First-principles data

crystal & system & method & remark & result \\
\hline
amorphous SiO2 film surface with an areal OH density of 4.1/nm² & tris(acetylacetonato)iridium adsorbed on a full inhibitor layer of (dimethylamino)trimethylsilane (bound by SiMe3(NMe2) + H* → SiC3H9* + C2H7N; 2.8 per nm²), less one molecule per cell,, 1.45 nm² cell, gas at 10 Pa & transition-state theory on HSE06-D3(BJ)//r2SCAN+rVV10 & not checked against measurements; one patch of a glass that a learned potential made; the slab has a lower form; with estimated vibrations & log10 of the equilibrium fractional coverage by the intact molecule, ignoring reactions (250 °C) -7.3 \\
layered hexagonal (held flat) AlN with Cr on 16.7% of the cation sites & stress-free, one quasi-random Al40Cr8N48 cell & DFT (LDA) & not checked against measurements; an electronic state is unsure & lattice constant a 3.299 Å; lattice constant c 4.073 Å \\
InGaZnO4 with an amorphous structure & Zn atom (bonded to 5 O; 2.34 Å from the defect) at interstitial H (charge -1; as a hydroxyl; nearest metals Zn at 2.3 Å, Ga at 2.5 Å, Zn at 2.8 Å, Ga at 2.9 Å and Ga at 3.2 Å) & LAK on r2SCAN geometries & such values missed their lab check; a learned potential made the glass; it may ionize in a larger cell; metals trap two of the electrons, and in HSE06 such forms are almost never as stable as charge +1; includes a lasting rearrangement of the glass & quadrupole coupling C_Q of ⁶⁷Zn -21.8 MHz \\
clean (110) surface of RuAl & F atom (bonded to Al of the surface) of reacted CF2 (split into CF (on Ru) and F (on Al)), coverage 1.00 per nm² & r2SCAN ΔSCF on r2SCAN+rVV10 geometries & its lab check passed, but had no case like this; other products may be lower & core-level F 1s binding energy (from the Fermi level, calibrated to one measured line) 684.19 eV \\